Simulation summary

formula, space group, case, method, remark, result
HgYCsSe3, No. 63, "+1.5% strain along the [010] axis, no transverse cell relaxation", TASK, -, electron effective mass 0.39 m_e
SnCo, No. 12, -, r2SCAN, -, unit-cell parameter a 12.42 Å; lattice parameter b 4.070 Å; length of lattice vector c 5.179 Å; ρ 9.165 g/cm3; average nearest-neighbor distance ⟨d_NN⟩ 2.544 Å; interaxial angle β in the conventional cell 100.5 °
InVHf2, No. 123, under biaxial strain of +1% in the (001) plane, LDA, -, reflectance (589 nm) 51.87 %; index of refraction n for 589 nm light 4.227; optical constant k at λ = 589 nm 2.794; index of refraction n for 193 nm light 1.177; optical constant k at λ = 193 nm 2.059
IrOs2, No. 12, -, v2-sregTM, -, density of states N(E) averaged over approximately E_F ± 0.2 eV 0.781 states/eV per atom
cesium hexafluoromanganate(IV), No. 164, under biaxial strain of -1% in the (0001) plane, LDA, doubtful, m_h* (harmonic average over directions) 9.178 m_e
AlAuV4C2, No. 187, -, PBEsol, -, volume per atom 11.9 Å³/atom
SrO4, C2/c, +3.6% shear strain between [100] and [010], LAK, -, density of states N(E) averaged over approximately E_F ± 0.2 eV 1.000 states/eV per atom
C7H8O2Te, No. 2, pressurized to 2 GPa, r2SCAN+D3(BJ), without LO-TO splitting, top zone-centre optical mode 3241 cm^-1
Zr2I4BrCl, No. 6, pressurized to 1.5 GPa, vdW-DF-C09, -, density of states N(E) averaged over approximately E_F ± 0.2 eV 0.366 states/eV per atom
Zn2CdO3, No. 156, under biaxial strain of +0.75% in the (10-10) plane, r2SCAN, doubtful: the gap is so narrow that the bands may be crossed or inverted, calculated lowest direct band-gap energy E_dir 0.103 eV
Cu2W3Ta, No. 65, -, r2SCAN, -, ΔE_f 0.23 eV/atom
Mo5Al, No. 65, under biaxial strain of +0.75% in the (010) plane, r2SCAN, -, calculated band-gap energy 0.00 eV
CaH2S2, No. 164, -, HSE06, -, calculated band-gap energy 4.57 eV
PbTi4SiN2, No. 187, in the unit cell of Ti4SnSiN2, HSE06, -, density of states N(E) averaged over approximately E_F ± 0.2 eV 0.474 states/eV per atom
In2Sr, No. 191, -, r2SCAN, doubtful: it relaxed to a cell whose proportions differ from the given one's by over 8%, bulk modulus K 27 GPa
GaPdNb6, No. 147, -, SCAN+rVV10, doubtful: it includes the strain energy of another functional's geometry, relative energy vs. Pm-3 ordering -25.61 meV per atom
Pb4SSe2Te, Imma, Imma order with 62% unlike pairs, GFN1-xTB (tight binding), -, volume per atom 26.5 Å³/atom
URb2Br6, No. 225, -, r2SCAN, -, volume per atom 37.3 Å³/atom
Mg4LaAl3, P4/mmm, on the lattice of Mg4LaGa3, r2SCAN, -, bulk modulus K 64 GPa
rock salt yttrium nitride, No. 225, under biaxial strain of -0.8% in the (110) plane, r2SCAN, -, frequency of the lowest Γ-point optical mode (negative values denote imaginary frequencies) 200.2 cm^-1
Zn2HgCdS4, No. 121, -1% uniaxial deformation along [001], HSE06, -, volume per atom 22.7 Å³/atom
Al2Fe5V, No. 166, -, r2SCAN, doubtful: the cell isn't fully relaxed, magnetic moment per atom 1.17 μB per atom
ScInCl6, No. 5, -, rev-vdW-DF2, doubtful, m_h* (harmonic average over directions) 1.901 m_e
Al2CuRh4Cr, No. 123, -, SevenNet-l3i5 (machine-learned potential), -, volume per atom 13.4 Å³/atom